First-principles data

We ran r2SCAN+rVV10 with HSE06 band edges on CaF$_2$ (110) [Fm$\bar{3}$m]/LaOS (201) [Cmce] and found that its hole barrier from CaF$_2$ into LaOS is -5.56 eV and its electron barrier from LaOS into CaF$_2$ is 1.42 eV.
We ran r2SCAN+rVV10 with HSE06 band edges on NaCl (110) [Fm$\bar{3}$m]/ZnF$_2$ (100) [P4$_2$/mnm] and found that its hole barrier from NaCl into ZnF$_2$ is 1.18 eV and its electron barrier from ZnF$_2$ into NaCl is 1.71 eV.